First-principles data

Sr2Pd4Sn3 (Cmce) by r²SCAN -> plasma frequency ω_p 3.71 eV, Fermi velocity v_F (rms) 5.05 ×10⁵ m/s, product of resistivity and mean free path 19.6 ×10⁻¹⁶ Ω m², smallest intraband plasma frequency 3.62 eV, largest principal value of ω_p 3.82 eV, ρλ along the most favorable axis 18.3 ×10⁻¹⁶ Ω m²
x-C2S (P21/c) by r²SCAN -> C46 3.3 GPa
orthorhombic WRuPd (Cmcm) by r²SCAN -> calculated E_gap with SO coupling 0.00 eV
tetragonal EuAu2Cl8 (I422) by r2SCAN+rVV10 -> occupied Cl 3p band centre relative to E_F -3.31 eV
monoclinic In2S3 (indium sulphide) (Cm) by r2SCAN+rVV10 -> electron effective mass m* 0.42 m₀
monoclinic Zr2PdPtSn2 (Pm) by HSE -> calculated smallest direct band-gap energy E_g,dir 0.95 eV, calculated E_gap with SO coupling 0.79 eV, calculated lowest direct bandgap including spin-orbit interaction 0.87 eV
Cs2PdICl6 (I4/mmm) by r2SCAN+rVV10 -> E_form -1.30 eV per atom
MgRuAl4 (Pmma) by r²SCAN -> optical absorption per unit volume of a small spherical particle in water between 400 and 700 nm 8.9 μm²/μm³, optical absorption per unit volume of a small spherical particle in water between 700 and 1350 nm 3.7 μm²/μm³
tetragonal Sc2AlGe2 (P4/mbm) by r²SCAN -> imaginary part of the dielectric constant due to interband transitions at 3 eV 18, imaginary part of the dielectric constant due to interband transitions at 5 eV 11
tetragonal Ti2CrMnIr2Al2 (P-4m2) by r²SCAN -> energy above hull (E_hull) 0.0 meV/atom, cohesive energy 5.44 eV per atom, mass density 9.61 g/cm³, formation energy with SOC -0.746 eV per atom
monoclinic PrHo3S6 (P21/m) by r²SCAN -> bulk/shear modulus ratio 2.09, P-wave velocity V_P 4.70 km/s, speed of sound (transverse waves) 2.54 km/s, v_m 2.83 km/s, Debye characteristic temperature 294 K, amorphous limit of the lattice thermal conductivity 0.66 W/m-K
tetragonal HfFe4As2 (P42/mnm) by r²SCAN -> magnitude of the Hf spin magnetic moment with spin-orbit coupling 0.20 μB, magnitude of the Fe spin magnetic moment with spin-orbit coupling 2.58 μB, total spin magnetic moment with spin-orbit coupling 9.61 μB per formula unit
tetragonal La2AuZn4Al3 (P-4m2) by r²SCAN -> real part ε_1 of the complex permittivity for 633 nm light -3.2, ε_2 at 633 nm 22
Ba2GdRuO6 (Fm-3m) by r²SCAN -> Ba 5p PDOS per atom integrated over occupied states 5.9, occupied Ba 5p band center relative to the valence band maximum -11.51 eV, Gd 5d PDOS per atom integrated over occupied states 1.4, occupied Gd 5d band center relative to the valence band maximum -3.23 eV, Gd 4f PDOS per atom integrated over occupied states 7.1, occupied Gd 4f band center relative to the valence band maximum -2.53 eV
hexagonal Mg4RhIrSn2 (P-6m2), 119Sn Mössbauer spectrum by r²SCAN -> mean isomer shift δ with respect to CaSnO3 or SnO2 1.66 mm/s
Cd3(C4O4)2(OH)2 (C2/m) by r2SCAN+rVV10 -> pressure coefficient of the band gap dE_g/dP 42.1 meV/GPa, calculated change in band gap per unit volumetric strain -1.96 eV, calculated direct-gap volume deformation potential a_V -2.27 eV, incompressibility K 46.5 GPa